Computed values

pristine AlN(101̄0), Cl atom (in ClMoO2; bonded to Mo) of the adsorbed product of the step MoO2Cl2 → MoO2Cl* + Cl*, coverage 1.08 per nm² by r²SCAN ΔSCF on r²SCAN+rVV10 geometries (remark: not checked against measurements; the product may have lower forms) -> chemical shift ΔEb of the chlorine 2p3/2 binding energy relative to chlorine bonded to molybdenum in MoO₂Cl₂ vapour -2.89 eV, Cl 2p3/2 BE shift, initial-state part (reference: Cl bonded to Mo in gas-phase MoO₂Cl₂) -1.51 eV, final-state contribution to the Cl 2p3/2 core-level shift relative to Cl bonded to Mo in gas-phase MoO₂Cl₂ -1.38 eV
amorphous InGaZnO₄ with a surface OH density of 6.9 nm⁻², Cl atom (bonded to Hf; accepting an H bond from O; Cl-Hf 2.54 Å; one of 3 alike) of intact adsorbed HfCl4, coverage 0.86 per nm² by HSE06 ΔSCF on r²SCAN+rVV10 geometries (remark: not checked against measurements; one small patch, and a learned potential made the glass; the surface is metastable, as it has a lower form; a bond of the surface opens) -> chemical shift ΔEb of the chlorine 2p3/2 binding energy relative to chlorine bonded to hafnium in HfCl₄ vapour -3.39 eV
Si₀.₅Ge₀.₅(100)(2×1) surface with one hydrogen atom bonded to each end of every dimer, Cl atom (in ClH2Si; bonded to Si) of the adsorbed product of the step Si-H* + SiH2Cl2 → Si-SiH2Cl* + HCl, coverage 0.82 per nm² by r²SCAN ΔSCF on r²SCAN+rVV10 geometries (remark: not checked against measurements; one random arrangement of the alloy; the product may have lower forms) -> chemical shift ΔEb of the chlorine 2p3/2 binding energy relative to chlorine bonded to silicon in SiH₂Cl₂ vapour -2.20 eV, Cl 2p3/2 BE shift, initial-state part (reference: Cl bonded to Si in gas-phase SiH₂Cl₂) -0.43 eV, final-state contribution to the Cl 2p3/2 core-level shift relative to Cl bonded to Si in gas-phase SiH₂Cl₂ -1.77 eV
pristine TiN(100), Cl atom (bonded to Ta, and to Ti of the surface; one of 4 alike) of intact adsorbed TaCl5, coverage 0.86 per nm² by RPBE ΔSCF on r²SCAN+rVV10 geometries (remark: not checked against measurements) -> chemical shift ΔEb of the Cl 2p3/2 photoelectron line against TaCl₅ vapour (Cl on Ta, 2.32 Å from its non-hydrogen neighbour) once the substrate's work function before adsorption is added -3.55 eV